underdense amorphous InGaZnO$_{4}$ of density 5.53 g/cm³, O atom (bonded to 1 In, 1 Ga and 2 Zn; 3.33 Å from the defect) at interstitial H (charge -1; as a hydroxyl; nearest metals Ga at 2.6 Å, Ga at 2.7 Å, Zn at 2.8 Å, In at 2.9 Å and In at 3.0 Å); DFT-r2SCAN (remark: such values missed their lab check; a learned potential made the glass; metals trap two of the electrons, and in HSE06 such forms are almost never as stable as charge +1; includes a lasting rearrangement of the glass; the sign means little, as η is near 1); electric quadrupole coupling constant C_Q of the O-17 nucleus 2.43 MHz; η$_{Q}$ 0.91